## MgSnO2 (P21/m)
HSE06@PBE results
calculated band gap E_g: 2.59 eV

## rhombohedral InGaO3 (indium gallium oxide) (#161)
HSE06@PBE results
calculated band gap E_g: 3.57 eV
observed: InGaO3 (β-Ga2O3 type, C2/m): band gap = 3.3 eV (approximate)

## monoclinic In2Sb2SeTe5 (#8)
LAK results
calculated band gap E_g: 0.00 eV

## tetragonal CaSnF4 (calcium tin fluoride) (#129), on the lattice of CaPbF4
HSE06@PBE results
calculated band gap E_g: 4.51 eV

## Mg4TlSb (R-3m)
DFT (PBEsol) results
calculated band gap E_g: 0.00 eV

## trigonal VMoN2 (vanadium molybdenum nitride) (#164), P-3m1 order with 12% unlike pairs
DFT (PBEsol) results
calculated band gap E_g: 0.00 eV

## trigonal InAl2BP4 (#156), +0.75% uniaxial strain along [0001]
DFT (r2SCAN) results
calculated band gap E_g: 0.40 eV

## Mn2GaAl2Pb (P4mm)
DFT (PBE) results
calculated band gap E_g: 0.00 eV

## GeZnSSe (P-6m2)
DFT (r2SCAN) results
calculated band gap E_g: 0.00 eV

## cubic SrRuO3 (#221), at 7.5 GPa
DFT (r2SCAN) results
calculated band gap E_g: 0.00 eV
observed: SrRuO3 (Pnma) at ambient pressure: band gap = 0 eV (a metal, no gap)

## trigonal MgHgZnTe3 (magnesium mercury zinc telluride) (#156), -4.5% biaxial strain in the (0001) plane
DFT (PBEsol) results
calculated band gap E_g: 0.22 eV

## tetragonal In2AlP3 (indium aluminum phosphide) (#119), on the lattice of In2AlAs3
DFT (PBEsol) results
calculated band gap E_g: 0.63 eV